DFT-HSE06 gives Cu2 Ge1 Sb2 Sr1 (space group #164) (lattice fixed to that of SrCu₂SnSb₂) a calculated band gap of 0.00 eV.
DFT (LDA) predicts that Al2 Au1 Co2 Fe1 Ti2 (space group #115) (remark: not the ground state) has a calculated band gap of 0.00 eV.
HISS predicts that W3Mo5 (space group Imm2) has a calculated band gap of 0.00 eV.
AM05 predicts that Cu1 Mg1 Sb4 Sn2 (space group #82) has a calculated band gap of 0.00 eV.
DFT-r2SCAN gives Bi1 Fe1 O6 Ti2 (space group #107) a calculated band gap of 0.00 eV.
DFT-r2SCAN gives ordered Cd₀.₈Hg₀.₂S₀.₈Te₀.₂ (space group #8) (ε_biax = -0.8% in the (001) plane) a calculated band gap of 0.50 eV.
DFT-HSE06 gives Al1 Ca1 La1 Sn1 (space group #38) (lattice fixed to that of CaLaGaSn) a calculated band gap of 0.00 eV.
DFT-HSE06 gives As4 Ca1 Mg5 (space group #164) (+2% equibiaxial strain in (0001), other strain components zero) a calculated band gap of 1.50 eV.